Simulation summary

[DFT-r2SCAN] a-InGaZnO4 obtained at a quenching rate of 3 K ps⁻¹, O atom (of a hydroxyl; neighbours In at 2.19 Å (which has 6 O), In at 2.21 Å (6 O), In at 2.26 Å (6 O); H at 1.021 Å; 1.02 Å from the defect) at interstitial H (charge +1; as a hydroxyl; nearest metals Ga at 2.5 Å, Ga at 2.6 Å, In at 2.6 Å, In at 2.7 Å and In at 2.7 Å) (remark: such values missed their lab check; a learned potential made the glass): ¹⁷O quadrupolar coupling constant C_Q = -2.76 MHz, electric-field-gradient (EFG) asymmetry η = 0.19
[DFT-r2SCAN] non-crystalline In-Zn oxide of metal composition In:Zn = 1:3, O atom (bonded to 4 Zn; 4.00 Å from the defect) at interstitial H (charge +1; as a hydroxyl; nearest metals Zn at 2.4 Å, Zn at 2.5 Å, Zn at 2.6 Å, In at 2.7 Å and Zn at 2.8 Å) (remark: such values missed their lab check; a learned potential made the glass; includes a lasting rearrangement of the glass): ¹⁷O quadrupolar coupling constant C_Q = 3.02 MHz, electric-field-gradient (EFG) asymmetry η = 0.64
[HSE06 on r²SCAN geometries] amorphous indium gallium zinc oxide with an atomic ratio of In:Ga:Zn = 1:1:2, O atom (bonded to 1 In, 1 Ga and 1 Zn at 1.81 to 2.22 Å), undefected host, quenched structure no. 1 (remark: such values missed their lab check; a learned potential made the glass): ¹⁷O quadrupolar coupling constant C_Q = 4.70 MHz
[HSE06 on r²SCAN geometries] amorphous In-Ga-Zn oxide (In:Ga:Zn = 1:4:1), O atom (bonded to 4 Ga; 2.86 Å from the defect) at an O vacancy (charge +2; the missing O was bonded to 1 In and 2 Ga; nearest metals Ga at 2.1 Å, Ga at 2.3 Å, Ga at 2.5 Å, In at 2.9 Å and Ga at 2.9 Å) (remark: such values missed their lab check; a learned potential made the glass): ¹⁷O quadrupolar coupling constant C_Q = 2.79 MHz
[DFT-r2SCAN] amorphous indium gallium zinc oxide with an atomic ratio of In:Ga:Zn = 3:1:2, O atom (bonded to 2 In and 2 Zn; 3.08 Å from the defect) at an O vacancy (charge 0; the missing O was bonded to 1 In, 1 Ga and 2 Zn; nearest metals Ga at 1.8 Å, Zn at 1.9 Å, Zn at 2.4 Å, In at 2.5 Å and In at 3.4 Å) (remark: such values missed their lab check; a learned potential made the glass): ¹⁷O quadrupolar coupling constant C_Q = 2.18 MHz, electric-field-gradient (EFG) asymmetry η = 0.86